Computed values

BeSeO4 (space group I-4) by r²SCAN+rVV10 -> net moment 0.00 μB/atom
hexagonal ZrTiSi (space group P-62m) by r²SCAN -> net moment 0.00 μB/atom
Sc2Hf5N7 (space group I4/mmm) by r²SCAN -> net moment 0.00 μB/atom
cubic TlP (thallium phosphide) (space group F-43m) by HSE06+D3 -> net moment 0.00 μB/atom
tetragonal Sc2TiCN2 (space group I4/mmm) by r²SCAN -> net moment 0.00 μB/atom
monoclinic Ge2Te3 (space group C2) by r²SCAN+rVV10 -> net moment 0.00 μB/atom
triclinic AgCuSb2Se4 (space group P-1) by r²SCAN -> net moment 0.00 μB/atom
triclinic Ti4GeSi7 (space group P-1) by r²SCAN -> net moment 0.00 μB/atom